Computed values

[vdW-DF-cx] GeSn2N4 [P21/m], (010) surface, 6.6 Å film (remark: doubtful: it includes the strain energy of another functional's geometry): surface energy = 1.6 J/m2
[LDA] ordered Mg0.5Zn0.5Al2O4 [F-43m]: calculated band gap = 4.7 eV
[PET-MAD-S 1.6 (machine-learned potential)] ScAl4InN6 [C2/m]: formation energy = -1.2 eV/atom
[r²SCAN] Ir2 Si2 Ta1 Zr1 [Pmn21], (100) surface plane, 3.9 Å slab: density of states within about 0.2 eV of the Fermi level = 0.598 states/eV per atom
[BLYP] Pt2GeSi [P21/m], (010) surface, 5.5 Å film: density of states within about 0.2 eV of the Fermi level = 0.475 states/eV per atom
[PBE] ordered Cs0.25K0.75Br [Im-3m], tellurium-on-bromine substitution, 1/16 substitution: lattice constant a = 8.336 Å, mean distance from the doped site to its 8 nearest neighbours = 3.694 Å, change in volume per atom = 1.624 %
[LDA] alpha-Bi2O3 [P21/c], (010) surface plane, 8.1 Å slab: electron affinity = 2.6 eV
[PBE] ordered In0.25Al0.75N [Cm], neutral vacant aluminum site (site 1 of 3), 32-atom supercell, referenced to the pure elements (remark: doubtful: it includes the strain energy of another functional's geometry): formation energy = 8.6 eV